{"formula": "Cs2TaNbO6", "sg": "Fm-3m", "xc": "GGA-PBEsol", "ρ [g/cc]": 7.667, "⟨dNN⟩ [Å]": 2.219, "cell parameter a [Å]": 8.197, "mean distance between the cesium site and the 12 closest atoms [Å]": 2.898}